First-principles data

DFT-r2SCAN run on Zr4C2AsS (#187) finished: optical reflectivity R at 450 nm = 42 %, optical reflectivity R at 550 nm = 38 %, optical reflectivity R at 633 nm = 46 %, optical reflectivity R at 650 nm = 48 %
DFT-r2SCAN run on Nb6Mo5Pd (#71) finished: K_0 = 220 GPa
r²SCAN+rVV10 run on Sn2O3 (R-3) finished: C11 = 158 GPa, C12 = 54.3 GPa, C13 = 13.1 GPa, C33 = 24.8 GPa, C44 = 9.6 GPa, C14 = 1.3 GPa
DFT-r2SCAN run on Rb2AgPbF6 (Fm-3m) finished: imaginary part of the dielectric constant due to interband transitions at 0.5 eV = 0.02, imaginary part of the dielectric constant due to interband transitions at 0.75 eV = 1.6, imaginary part of the dielectric constant due to interband transitions at 1 eV = 8.8, imaginary part of the dielectric constant due to interband transitions at 1.25 eV = 5.7, imaginary part of the dielectric constant due to interband transitions at 1.5 eV = 0.04, imaginary part of the dielectric constant due to interband transitions at 2 eV = 0.06
DFT-r2SCAN run on SrGa4Al3 (#123) finished: electronic DOS at the Fermi energy = 0.27 per eV per atom
r²SCAN+rVV10 shifted to the HSE06 gap run on K2TlRuBr6 (P-1) finished: long-wavelength refractive index = 2.05, high-frequency relative permittivity = 4.21, n at 589 nm = 2.18, long-wavelength birefringence = 0.066, refractive-index anisotropy at 589 nm = 0.322, lowest photon energy with direct absorption coefficient α_dir ≥ 1 μm⁻¹ = 1.98 eV
r²SCAN shifted to the HSE06 gap run on CsUO2(SeO3)Cl (#14) finished: lowest photon energy with direct absorption coefficient α_dir ≥ 1 μm⁻¹ = 4.22 eV, calculated absorption onset energy minus bandgap = 0.12 eV, lowest photon energy with direct absorption coefficient α_dir ≥ 10 μm⁻¹ = 4.68 eV, α_direct at λ = 589 nm = 0.00 per μm, ideal solar cell efficiency for a 0.5 μm thick absorber with direct absorption only = 0.0 %
r²SCAN shifted to the HSE06 gap run on GdCrOS2 (#12) finished: long-wavelength refractive index = 2.78, high-frequency relative permittivity = 7.75, n at 589 nm = 3.13, long-wavelength birefringence = 0.277, refractive-index anisotropy at 589 nm = 0.425, lowest photon energy with direct absorption coefficient α_dir ≥ 1 μm⁻¹ = 2.38 eV
DFT-r2SCAN run on Sr6MgAg5 (Immm) finished: ε_1 at 633 nm = -0.75, imaginary part of the dielectric constant at a wavelength of 633 nm = 6.9
DFT-r2SCAN run on Mg2MnAu8 (C2/m) finished: Mn quadrupolar coupling magnitude = 8.70 MHz, highest-frequency Mn NQR line = 2.45 MHz
DFT-r2SCAN run on NiRhCu3 (#9) finished: ρλ product along the least favorable axis = 18.6 ×10⁻¹⁶ Ω m², transport spin polarization P_t = 36 %
r²SCAN+rVV10 run on Sn2GeTe3 (#6) finished: occupation n_5s per Te atom = 1.8, normalized first moment of the occupied Te 5s projected density of states about the VBM = -11.79 eV, occupation n_5p per Te atom = 4.2, normalized first moment of the occupied Te 5p projected density of states about the VBM = -3.33 eV
r²SCAN+U shifted to the HSE06 gap run on Rb2LiCoO4 (#70) finished: refractive index n along [100] at λ = 589 nm = 2.26, RI at 589 nm (along b) = 2.12, refractive index at 589 nm for light polarized along c = 1.85
DFT-r2SCAN run on CaZn2F6 (C2/m) finished: C46 = 7.6 GPa
r²SCAN+U run on Ce6PaO12 (R-3) finished: orbital-resolved DOS at E_F for Ce 5d (eV⁻¹ per Ce atom) = 0.017, orbital-resolved DOS at E_F for Ce 4f (eV⁻¹ per Ce atom) = 2.97, orbital-resolved DOS at E_F for Pa 6d (eV⁻¹ per Pa atom) = 0.027, orbital-resolved DOS at E_F for Pa 5f (eV⁻¹ per Pa atom) = 0.068, orbital-resolved DOS at E_F for O 2p (eV⁻¹ per O atom) = 0.016
DFT-r2SCAN run on SrMgRu2Ge2 (#99) finished: occupation n_4d per Ru atom = 7.7, E_F-referenced center of mass of the occupied Ru 4d partial DOS = -2.07 eV, occupation n_4s per Ge atom = 1.5, E_F-referenced center of mass of the occupied Ge 4s partial DOS = -8.87 eV, occupation n_4p per Ge atom = 3.1, E_F-referenced center of mass of the occupied Ge 4p partial DOS = -3.03 eV